Relaxed structures from a DFT study of Se on Si's site next to interstitial O in Si (Fd-3m)

They can include metastable forms and reference structures, such as a clean host or a free molecule. Learned potentials proposed many of the starting structures, and made any amorphous part.

A periodic cell (OSeSi255, charge +2), relaxed in r2SCAN:
257
Lattice="-10.8885 10.8885 10.8885 10.8885 -10.8885 10.8885 10.8885 10.8885 -10.8885" pbc="T T T"
Si 9.525 9.525 -9.525
Si 8.167 10.884 -8.164
Si 9.524 6.803 -6.805
Si 6.805 9.526 -6.803
Si 12.243 9.531 -6.81
Si 6.831 14.942 -6.808
Si 8.163 8.162 -5.446
Si 13.598 8.176 -5.449
Si 5.447 10.885 -5.441
Si 10.888 10.885 -5.447
Si 5.49 16.284 -5.435
Si 9.528 4.085 -4.082
Si 6.803 6.805 -4.081
Si 12.246 6.805 -4.09
Si 4.084 9.528 -4.08
Si 9.524 9.527 -4.087
Si 6.807 12.248 -4.081
Si 4.084 14.965 -4.081
Si 5.44 2.718 -2.718
Si 16.311 2.73 -2.71
Si 8.161 5.442 -2.723
Si 13.6 5.437 -2.734
Si 5.444 8.166 -2.721
Si 10.879 8.157 -2.732
Si 2.724 10.889 -2.721
Si 8.166 10.882 -2.721
Si 5.446 13.606 -2.718
Si 2.725 16.337 -2.725
Si 4.079 1.359 -1.358
Si 6.804 4.083 -1.359
Si 12.251 4.054 -1.387
Si 17.693 4.081 -1.361
Si 4.087 6.804 -1.363
Si 9.523 6.804 -1.361
Si 1.365 9.529 -1.361
Si 6.803 9.529 -1.358
Si 4.083 12.249 -1.359
Si 4.079 17.696 -1.358
Si 20.399 1.374 -1.331
Si 1.364 4.133 -1.309
Si 1.354 20.417 -1.348
Si -0.005 0.005 0.009
Si 5.441 0 0.002
Si 16.316 0 0.016
Si 2.722 2.726 0.006
Si 8.162 2.718 -0.002
Si 13.603 2.708 -0.004
Si 19.042 2.73 0.022
Si 5.444 5.444 0.001
Si 10.878 5.396 -0.046
Si 16.334 5.434 -0.001
Si -0.002 5.477 0.033
Si 13.596 8.128 -0.048
Si 2.723 8.166 -0.001
Si 8.161 8.167 0.003
Si 0.006 10.892 -0.002
Si 5.442 10.889 0.003
Si 10.875 10.855 -0.023
Si 2.722 13.614 -0.004
Si 8.162 13.607 0.004
Si 14.982 4.055 1.35
Si 12.275 6.714 1.294
Si 4.084 -1.362 1.361
Si 9.524 -1.36 1.359
Si 14.962 -1.363 1.37
Si 1.363 1.362 1.364
Si 6.803 1.361 1.361
Si 12.244 1.355 1.361
Si 17.69 1.353 1.37
Si -1.355 4.085 1.367
Si 4.086 4.085 1.365
Si 9.525 4.076 1.36
Si 1.366 6.824 1.381
Si 6.802 6.807 1.365
Si -1.349 9.531 1.361
Si 4.082 9.527 1.36
Si 9.517 9.538 1.371
Si 6.802 12.248 1.365
Si 1.364 12.252 1.359
Si -1.357 14.974 1.359
Si 4.079 14.973 1.358
Si 1.358 17.693 1.361
Si 10.883 8.058 2.594
Si 5.445 -2.723 2.721
Si 10.887 -2.718 2.721
Si 16.334 -2.72 2.721
Si 2.723 0 2.722
Si 8.165 0 2.72
Si 13.605 -0.001 2.727
Si 0.003 2.721 2.726
Si 5.448 2.726 2.722
Si 10.884 2.714 2.719
Si 16.336 2.708 2.729
Si -2.71 5.437 2.732
Si 2.724 5.446 2.725
Si 8.169 5.448 2.719
Si 13.622 5.4 2.71
Si 0.004 8.176 2.735
Si 5.439 8.166 2.724
Si -2.704 10.892 2.722
Si 2.722 10.889 2.72
Si 8.155 10.898 2.748
Si 0.003 13.613 2.719
Si 5.437 13.615 2.722
Si 2.719 16.334 2.72
Si -0.004 19.052 2.721
Si 12.418 9.196 3.914
Si 4.063 -4.064 4.078
Si 9.525 -4.078 4.08
Si 14.973 -4.076 4.086
Si 6.805 -1.36 4.079
Si 12.248 -1.361 4.084
Si -1.355 1.353 4.081
Si 4.084 1.364 4.08
Si 9.525 1.358 4.083
Si 14.971 1.355 4.088
Si 1.362 4.084 4.083
Si 6.809 4.086 4.084
Si 12.251 4.065 4.082
Si 15.039 6.714 4.057
Si -1.354 6.805 4.087
Si 4.083 6.805 4.086
Si 9.538 6.802 4.091
Si -4.055 9.523 4.078
Si 1.365 9.531 4.089
Si 6.792 9.528 4.09
Si -1.352 12.254 4.086
Si 4.08 12.251 4.081
Si 9.392 12.352 4.134
Si -4.081 14.976 4.094
Si 1.361 14.973 4.081
Si 6.753 15.021 4.08
Si 5.41 -5.411 5.446
Si 16.327 -5.442 5.444
Si 8.166 -2.717 5.439
Si 13.611 -2.718 5.446
Si 5.446 0.004 5.438
Si 10.892 0.002 5.441
Si -2.706 2.705 5.448
Si 2.725 2.725 5.441
Si 8.168 2.724 5.441
Si 13.613 2.714 5.449
Si 0.004 5.442 5.447
Si 5.448 5.448 5.443
Si 10.894 5.431 5.438
Si 2.723 8.164 5.447
Si 8.171 8.183 5.441
Si 0.002 10.885 5.445
Si 5.435 10.893 5.449
Si -2.717 13.611 5.443
Si 2.718 13.61 5.441
Si -0.003 16.331 5.44
Si 10.876 -5.43 5.457
Si -2.713 8.157 5.454
Si -5.421 10.855 5.458
Si 8.071 13.703 5.484
Si 9.506 -6.771 6.826
Si 6.801 -4.074 6.797
Si 12.253 -4.078 6.807
Si 4.083 -1.358 6.793
Si 9.537 -1.363 6.795
Si 1.358 1.365 6.796
Si 6.807 1.361 6.8
Si 12.249 1.358 6.808
Si -1.362 4.085 6.804
Si 4.085 4.085 6.801
Si 9.527 4.08 6.806
Si -4.083 6.804 6.809
Si 1.36 6.803 6.809
Si 6.813 6.808 6.8
Si 12.241 6.802 6.794
Si -6.816 9.538 6.815
Si -1.357 9.527 6.808
Si 4.081 9.525 6.807
Si 1.363 12.242 6.799
Si -4.077 12.261 6.81
Si 6.774 12.262 6.821
Si -6.801 14.963 6.803
Si 4.076 14.974 6.799
Si 9.464 9.546 6.868
Si 2.722 0.003 8.148
Si 8.185 0.007 8.147
Si -0.004 13.593 8.15
Si 8.151 -5.418 8.181
Si 13.607 -5.444 8.166
Si 5.446 -2.714 8.15
Si 10.893 -2.717 8.166
Si 0.001 2.722 8.161
Si 5.451 2.73 8.159
Si 10.892 2.724 8.165
Si -2.721 5.443 8.171
Si 2.728 5.443 8.167
Si 8.171 5.448 8.162
Si -5.448 8.167 8.171
Si 0.001 8.162 8.17
Si 5.448 8.169 8.163
Si 10.891 8.183 8.162
Si -2.723 10.882 8.167
Si 2.719 10.884 8.165
Si 8.119 10.915 8.213
Si 10.848 -8.074 8.261
Si 4.105 -4.103 9.499
Si 9.535 -4.074 9.531
Si 1.366 -1.365 9.499
Si 6.839 -1.372 9.494
Si -1.366 1.372 9.521
Si 4.083 1.359 9.507
Si 9.533 1.361 9.525
Si -4.085 4.083 9.529
Si 1.35 4.087 9.525
Si 6.808 4.087 9.524
Si 12.248 4.086 9.524
Si -1.363 6.805 9.529
Si 4.084 6.808 9.525
Si 9.532 6.808 9.52
Si -4.086 9.529 9.529
Si 1.359 9.526 9.527
Si -1.364 12.248 9.525
Si 4.074 12.242 9.531
Si 6.78 9.528 9.552
Si 5.503 0.026 10.829
Si 8.182 -2.714 10.886
Si 2.747 2.737 10.879
Si 8.174 2.73 10.881
Si -5.445 5.444 10.889
Si 0 5.446 10.894
Si 10.889 5.448 10.884
Si 5.45 5.451 10.882
Si -8.168 8.166 10.893
Si -2.724 8.166 10.888
Si 2.723 8.168 10.887
Si 8.169 8.169 10.884
Si -0.004 10.885 10.886
Si 4.244 -1.487 12.089
Si 6.833 -4.103 12.227
Si 1.271 1.433 12.173
Si 6.825 1.359 12.249
Si -1.359 4.075 12.245
Si -4.082 6.804 12.246
Si 1.358 6.812 12.248
Si 6.807 6.808 12.248
Si 4.079 4.105 12.253
Se 2.852 -0.059 13.48
Si 5.492 -2.76 13.625
Si 5.454 2.737 13.585
Si -2.723 5.444 13.614
Si 8.165 5.443 13.604
Si 2.718 5.459 13.614
Si -0.026 2.723 13.674
Si 1.354 4.108 14.978
Si 4.16 1.433 15.061
O 0.818 -0.457 15.515
Si 2.85 -2.831 16.338
Si 2.658 2.723 16.358
Si -0.224 0.262 16.557
Si 1.31 1.463 17.829
Si 2.695 0.01 19.066

A periodic cell (OSeSi255, charge +1, net moment 1 μB), relaxed in r2SCAN:
257
Lattice="-10.8885 10.8885 10.8885 10.8885 -10.8885 10.8885 10.8885 10.8885 -10.8885" pbc="T T T"
Si 10.89 10.884 -10.88
Si 9.526 9.524 -9.523
Si 10.887 8.164 -8.164
Si 8.167 10.886 -8.163
Si 9.525 6.804 -6.804
Si 14.965 6.808 -6.808
Si 6.806 9.528 -6.803
Si 12.247 9.526 -6.805
Si 6.809 14.964 -6.805
Si 5.447 5.453 -5.442
Si 8.169 8.168 -5.443
Si 13.607 8.165 -5.446
Si 5.446 10.889 -5.442
Si 9.526 4.083 -4.084
Si 6.809 6.81 -4.081
Si 12.249 6.801 -4.086
Si 4.082 9.531 -4.083
Si 9.53 9.527 -4.082
Si 6.807 12.249 -4.081
Si 4.091 4.131 -4.04
Si 13.605 5.393 -2.77
Si 5.446 2.724 -2.722
Si 8.168 5.445 -2.722
Si 2.719 5.473 -2.696
Si 5.441 8.169 -2.724
Si 10.891 8.168 -2.72
Si 2.722 10.891 -2.722
Si 8.168 10.888 -2.721
Si 5.444 13.611 -2.724
Si 2.726 16.323 -2.714
Si 4.09 1.369 -1.353
Si 6.809 4.085 -1.36
Si 12.249 4.076 -1.365
Si 17.707 4.058 -1.374
Si 15.005 6.715 -1.449
Si 9.53 6.809 -1.361
Si 1.362 9.532 -1.359
Si 6.798 9.532 -1.367
Si 4.081 12.253 -1.363
Si 1.356 14.965 -1.355
Si 4.081 17.694 -1.36
Si 20.415 1.352 -1.35
Si 1.368 4.094 -1.345
Si 4.086 6.822 -1.345
Si 13.654 8.063 -0.125
Si 5.447 0.001 0.004
Si 10.886 0 -0.002
Si 16.324 0 0.008
Si 2.726 2.723 0.007
Si 8.168 2.723 0
Si 13.607 2.717 -0.002
Si 19.059 2.711 0.006
Si 0.006 5.445 0.009
Si 5.444 5.444 0.001
Si 10.888 5.446 0
Si 16.35 5.41 -0.018
Si 2.72 8.175 0.008
Si 8.154 8.163 -0.01
Si 0 10.89 0
Si 5.44 10.89 -0.003
Si 2.72 13.608 0.002
Si -0.002 16.33 0.003
Si 12.295 6.799 1.333
Si 9.498 9.55 1.341
Si 4.082 -1.358 1.362
Si 9.527 -1.357 1.362
Si 14.968 -1.362 1.365
Si 1.373 1.351 1.364
Si 6.807 1.364 1.363
Si 12.248 1.359 1.361
Si 17.693 1.356 1.365
Si -1.33 4.051 1.36
Si 4.085 4.085 1.366
Si 9.531 4.082 1.362
Si 14.98 4.071 1.353
Si 1.364 6.808 1.367
Si 6.804 6.805 1.363
Si -1.356 9.523 1.358
Si 4.082 9.531 1.362
Si 1.359 12.249 1.362
Si 6.797 12.257 1.354
Si 4.078 14.974 1.359
Si 1.358 17.692 1.363
Si 10.778 8.069 2.604
Si 5.436 -2.714 2.724
Si 10.889 -2.716 2.72
Si 16.334 -2.719 2.722
Si 2.725 -0.006 2.726
Si 8.166 0.002 2.722
Si 13.61 0 2.722
Si 0.019 2.703 2.727
Si 5.442 2.719 2.724
Si 10.887 2.719 2.722
Si 16.334 2.717 2.725
Si -2.674 5.393 2.727
Si 2.723 5.444 2.725
Si 8.158 5.434 2.718
Si 13.617 5.43 2.715
Si 0.001 8.165 2.726
Si 5.439 8.163 2.72
Si -2.714 10.887 2.718
Si 2.718 10.883 2.719
Si 8.146 10.895 2.724
Si -0.002 13.611 2.72
Si 5.437 13.612 2.718
Si -2.724 16.333 2.723
Si 2.719 16.332 2.721
Si 9.523 -4.071 4.078
Si 14.975 -4.076 4.086
Si 6.803 -1.356 4.082
Si 12.252 -1.36 4.081
Si -1.359 1.358 4.085
Si 4.082 1.36 4.085
Si 9.525 1.361 4.085
Si 14.971 1.359 4.085
Si 1.363 4.082 4.085
Si 6.799 4.077 4.088
Si 12.252 4.077 4.08
Si -1.358 6.801 4.084
Si 4.081 6.804 4.086
Si 9.512 6.785 4.095
Si 1.36 9.526 4.085
Si 6.795 9.525 4.082
Si -1.359 12.25 4.082
Si 4.08 12.239 4.071
Si 9.48 12.292 4.071
Si -4.083 14.972 4.085
Si 1.359 14.97 4.081
Si 6.789 14.983 4.076
Se 12.111 9.598 4.222
Si 8.168 -2.715 5.438
Si 13.613 -2.716 5.443
Si 0.001 -0.001 5.445
Si 5.444 0.002 5.444
Si 10.894 0.002 5.439
Si -2.72 2.718 5.448
Si 2.724 2.723 5.446
Si 8.162 2.719 5.448
Si 13.611 2.719 5.446
Si -5.444 5.445 5.445
Si 0.002 5.443 5.447
Si 5.441 5.442 5.446
Si 10.89 5.433 5.443
Si -2.724 8.168 5.441
Si 2.719 8.164 5.445
Si 8.156 8.166 5.442
Si -0.002 10.887 5.443
Si 5.436 10.884 5.442
Si -2.722 13.609 5.442
Si 2.717 13.592 5.425
Si -0.003 16.331 5.442
Si 5.435 16.334 5.438
Si 10.877 -5.42 5.455
Si 8.136 13.631 5.459
Si 10.734 11.034 5.598
Si 9.526 -6.8 6.807
Si 6.815 -4.09 6.787
Si 12.254 -4.071 6.809
Si 4.086 -1.366 6.799
Si 9.538 -1.36 6.795
Si 1.362 1.361 6.803
Si 6.801 1.359 6.811
Si 12.247 1.361 6.807
Si -1.361 4.083 6.806
Si 4.082 4.081 6.81
Si 9.523 4.079 6.809
Si 14.971 4.082 6.802
Si -4.084 6.809 6.802
Si 1.36 6.804 6.807
Si 6.801 6.8 6.808
Si 12.237 6.785 6.82
Si -6.786 9.55 6.835
Si -1.362 9.527 6.802
Si 4.078 9.524 6.806
Si -4.083 12.248 6.8
Si 1.359 12.246 6.803
Si 6.794 12.241 6.806
Si 4.084 14.94 6.774
Si 9.481 9.509 6.851
Si 5.456 -2.736 8.142
Si 10.873 -8.146 8.196
Si 8.167 -5.444 8.166
Si 10.895 -2.715 8.164
Si 2.726 -0.002 8.158
Si 8.182 -0.003 8.15
Si 0.002 2.721 8.166
Si 5.437 2.72 8.176
Si 10.885 2.719 8.17
Si -2.723 5.445 8.164
Si 2.721 5.445 8.168
Si 8.164 5.442 8.168
Si -5.435 8.163 8.178
Si -0.002 8.168 8.164
Si 5.441 8.165 8.167
Si 10.89 8.166 8.177
Si -8.168 10.895 8.187
Si -2.723 10.888 8.164
Si 2.719 10.886 8.165
Si 8.14 10.893 8.193
Si -0.004 13.607 8.164
Si 5.438 13.599 8.161
Si 9.545 -4.09 9.517
Si 1.383 -1.369 9.523
Si 6.838 -1.384 9.494
Si 4.077 1.348 9.534
Si -1.356 1.359 9.527
Si 9.521 1.359 9.532
Si -4.085 4.085 9.523
Si 1.359 4.084 9.527
Si 6.801 4.081 9.532
Si -1.364 6.81 9.523
Si 4.08 6.805 9.528
Si 9.524 6.8 9.531
Si -9.527 9.525 9.538
Si -4.077 9.532 9.534
Si 1.358 9.528 9.526
Si 6.789 9.521 9.543
Si -1.363 12.249 9.525
Si 4.079 12.244 9.527
Si 5.49 -0.014 10.843
Si 8.191 -2.736 10.876
Si 0.009 -0.007 10.888
Si -2.723 2.724 10.886
Si 2.724 2.729 10.897
Si 8.157 2.72 10.895
Si -5.446 5.444 10.888
Si 5.443 5.447 10.889
Si -0.002 5.453 10.885
Si -8.165 8.163 10.894
Si -2.72 8.169 10.892
Si 2.721 8.169 10.886
Si 8.166 8.165 10.892
Si 4.283 -1.617 12.049
Si 6.893 -4.173 12.215
Si 1.249 1.469 12.246
Si -1.405 4.131 12.241
Si -4.1 6.822 12.247
Si 1.358 6.812 12.246
Si 6.798 1.348 12.255
Si 4.077 4.094 12.255
Si 9.523 4.081 12.251
Si 6.804 6.805 12.252
O 3.233 -0.931 13.099
Si 5.569 -2.825 13.567
Si 5.436 2.729 13.609
Si -0.066 2.808 13.631
Si -2.749 5.473 13.613
Si 2.72 5.459 13.613
Si 2.528 0.327 13.804
Si 4.111 -4.09 14.926
Si 6.809 -1.369 14.949
Si 1.349 4.121 14.984
Si 4.086 1.469 15.083
Si 5.444 -0.007 16.324
Si 2.84 -2.821 16.444
Si 2.701 2.808 16.398
Si 1.373 1.403 17.741

A periodic cell (OSeSi255), relaxed in r2SCAN:
257
Lattice="-10.8885 10.8885 10.8885 10.8885 -10.8885 10.8885 10.8885 10.8885 -10.8885" pbc="T T T"
Si 9.528 9.523 -9.525
Si 10.888 8.164 -8.164
Si 8.168 10.886 -8.164
Si 9.527 6.806 -6.804
Si 14.964 6.809 -6.809
Si 6.806 9.528 -6.803
Si 12.247 9.525 -6.805
Si 6.811 14.96 -6.802
Si 10.885 5.443 -5.445
Si 5.449 5.454 -5.441
Si 8.17 8.169 -5.441
Si 13.606 8.165 -5.445
Si 5.445 10.89 -5.442
Si 8.171 13.603 -5.441
Si 9.525 4.083 -4.083
Si 6.81 6.811 -4.08
Si 12.248 6.801 -4.084
Si 9.531 9.528 -4.08
Si 6.808 12.249 -4.08
Si 4.09 4.131 -4.043
Si 13.605 5.392 -2.767
Si 5.445 2.724 -2.722
Si 8.17 5.448 -2.719
Si 2.72 5.473 -2.695
Si 5.439 8.171 -2.726
Si 10.891 8.168 -2.717
Si 2.721 10.892 -2.723
Si 8.168 10.889 -2.719
Si 5.442 13.613 -2.725
Si 2.72 16.32 -2.713
Si 4.088 1.367 -1.354
Si 6.809 4.086 -1.359
Si 12.246 4.071 -1.367
Si 17.707 4.057 -1.374
Si 15.001 6.717 -1.443
Si 9.531 6.809 -1.356
Si 1.362 9.533 -1.359
Si 6.796 9.53 -1.369
Si 4.081 12.253 -1.362
Si 1.357 14.96 -1.352
Si 4.08 17.694 -1.365
Si 1.368 4.096 -1.344
Si 4.086 6.822 -1.345
Si 13.65 8.062 -0.117
Si 5.448 0.002 0.003
Si 10.886 0.001 -0.002
Si 16.326 -0.002 0.007
Si 2.727 2.724 0.007
Si 8.169 2.725 0.001
Si 13.608 2.716 -0.003
Si 19.062 2.709 0.003
Si 0.007 5.447 0.01
Si 5.446 5.447 0.003
Si 10.891 5.444 0.001
Si 16.349 5.409 -0.017
Si 2.721 8.176 0.008
Si 8.156 8.169 -0.008
Si -0.002 10.89 0.002
Si 5.44 10.891 -0.004
Si 2.719 13.604 0.006
Si -0.002 16.329 0.003
Si 0.004 21.771 0.004
Si 12.284 6.796 1.335
Si 9.501 9.542 1.344
Si 4.081 -1.357 1.36
Si 9.528 -1.357 1.363
Si 14.968 -1.362 1.365
Si 1.373 1.35 1.361
Si 6.806 1.364 1.362
Si 12.247 1.36 1.362
Si 17.694 1.356 1.364
Si -1.331 4.052 1.36
Si 4.086 4.086 1.365
Si 9.53 4.085 1.363
Si 14.977 4.071 1.355
Si 1.364 6.809 1.368
Si 6.809 6.806 1.364
Si -1.358 9.522 1.36
Si 4.084 9.531 1.363
Si 1.359 12.246 1.365
Si 6.798 12.256 1.356
Si 4.079 14.974 1.358
Si 1.358 17.694 1.36
Si 10.76 8.05 2.594
Si 5.435 -2.713 2.723
Si 10.89 -2.717 2.721
Si 16.335 -2.72 2.723
Si 2.723 -0.007 2.726
Si 8.166 0.004 2.723
Si 13.609 0 2.723
Si 0.019 2.703 2.726
Si 5.438 2.716 2.725
Si 10.888 2.722 2.724
Si 16.335 2.716 2.724
Si -2.677 5.392 2.727
Si 2.724 5.445 2.726
Si 8.156 5.432 2.724
Si 13.619 5.438 2.713
Si 0 8.165 2.727
Si 5.442 8.164 2.72
Si -2.718 10.886 2.72
Si 2.718 10.882 2.72
Si 8.152 10.897 2.721
Si -0.003 13.611 2.721
Si 5.437 13.613 2.717
Si -2.721 16.336 2.725
Si 2.718 16.333 2.72
Si 9.523 -4.072 4.079
Si 14.974 -4.077 4.085
Si 6.802 -1.356 4.082
Si 12.25 -1.36 4.082
Si -1.357 1.356 4.085
Si 4.078 1.358 4.085
Si 9.526 1.363 4.086
Si 14.97 1.36 4.085
Si 1.363 4.082 4.085
Si 6.795 4.071 4.087
Si 12.251 4.085 4.081
Si -1.361 6.801 4.084
Si 4.084 6.805 4.086
Si 9.509 6.78 4.088
Si 1.36 9.525 4.085
Si 6.802 9.525 4.081
Si -1.361 12.249 4.083
Si 4.082 12.239 4.071
Si -4.08 14.977 4.085
Si 1.359 14.971 4.081
Si 6.788 14.984 4.076
Se 12.106 9.598 4.226
Si 8.167 -2.716 5.439
Si 13.611 -2.717 5.442
Si 0.002 -0.003 5.446
Si 5.442 0.001 5.446
Si 10.891 0.002 5.441
Si 2.723 2.722 5.447
Si 8.161 2.719 5.45
Si 13.609 2.722 5.445
Si 0 5.443 5.447
Si 5.441 5.441 5.446
Si 10.886 5.44 5.447
Si -2.727 8.168 5.442
Si 2.72 8.164 5.444
Si 8.163 8.162 5.442
Si -0.002 10.886 5.442
Si 5.44 10.882 5.44
Si -2.724 13.61 5.443
Si 2.718 13.592 5.425
Si 5.434 16.335 5.437
Si 10.879 -5.424 5.453
Si 8.138 13.628 5.452
Si 9.527 -6.805 6.805
Si 6.814 -4.09 6.79
Si 12.254 -4.072 6.809
Si 4.084 -1.366 6.802
Si 9.534 -1.36 6.798
Si 14.969 -1.357 6.804
Si 1.361 1.361 6.805
Si 6.799 1.359 6.812
Si 12.246 1.363 6.807
Si -1.361 4.083 6.807
Si 4.081 4.083 6.809
Si 9.524 4.079 6.808
Si 14.969 4.085 6.802
Si -4.089 6.809 6.801
Si 1.359 6.806 6.805
Si 6.804 6.801 6.805
Si 12.244 6.78 6.823
Si -6.789 9.542 6.832
Si -1.365 9.528 6.802
Si 4.081 9.523 6.804
Si 9.49 9.512 6.843
Si -4.087 12.247 6.798
Si 1.359 12.244 6.801
Si 6.799 12.239 6.803
Si 4.084 14.94 6.775
Si 5.453 -2.736 8.146
Si 10.88 -8.149 8.194
Si 8.168 -5.447 8.164
Si 10.894 -2.716 8.165
Si 2.724 -0.002 8.162
Si 8.176 -0.004 8.157
Si 0.001 2.722 8.168
Si 5.435 2.72 8.176
Si 10.883 2.719 8.171
Si -2.725 5.448 8.162
Si 2.719 5.448 8.165
Si 8.165 5.442 8.167
Si -5.436 8.169 8.176
Si -0.003 8.169 8.163
Si 5.442 8.163 8.165
Si 10.89 8.162 8.169
Si -8.165 10.897 8.18
Si -2.726 10.889 8.164
Si 2.72 10.886 8.164
Si 8.146 10.889 8.187
Si -0.004 13.603 8.161
Si 5.441 13.597 8.159
Si 9.542 -4.09 9.519
Si 1.381 -1.367 9.529
Si 6.829 -1.382 9.504
Si -1.354 1.358 9.531
Si 4.075 1.351 9.535
Si 9.52 1.359 9.533
Si -4.085 4.086 9.523
Si 1.359 4.088 9.524
Si 6.801 4.081 9.531
Si -1.364 6.811 9.522
Si 4.081 6.805 9.527
Si 9.527 6.801 9.528
Si -9.526 9.525 9.53
Si -4.075 9.53 9.536
Si 1.358 9.528 9.526
Si 6.792 9.52 9.54
Si -1.365 12.248 9.525
Si 4.08 12.244 9.527
Si 9.529 12.239 9.534
Si 8.186 -2.736 10.879
Si 0.009 -0.003 10.897
Si 5.478 -0.01 10.854
Si -2.723 2.724 10.887
Si 2.719 2.732 10.893
Si 8.156 2.72 10.897
Si -5.448 5.447 10.886
Si 5.442 5.447 10.89
Si -0.003 5.454 10.883
Si -8.165 8.164 10.89
Si -2.719 8.171 10.893
Si 2.721 8.168 10.886
Si 8.167 8.163 10.89
Si 4.267 -1.611 12.065
Si 6.887 -4.172 12.219
Si 1.263 1.47 12.246
Si -1.402 4.131 12.242
Si -4.1 6.822 12.246
Si 1.358 6.811 12.247
Si 6.797 1.351 12.257
Si 4.078 4.091 12.254
Si 9.523 4.083 12.251
Si 6.805 6.805 12.251
O 3.213 -0.946 13.12
Si 5.561 -2.826 13.571
Si 5.44 2.732 13.613
Si -0.064 2.802 13.626
Si -2.749 5.473 13.612
Si 2.72 5.456 13.613
Si 2.515 0.331 13.817
Si 4.109 -4.092 14.937
Si 6.804 -1.367 14.951
Si -1.405 1.403 14.959
Si 1.35 4.115 14.982
Si 4.087 1.47 15.07
Si 5.443 -5.444 16.329
Si 5.435 -0.003 16.324
Si 2.706 2.802 16.396
Si 2.849 -2.839 16.461
Si -0.154 0.16 16.486
Si 1.374 1.403 17.737
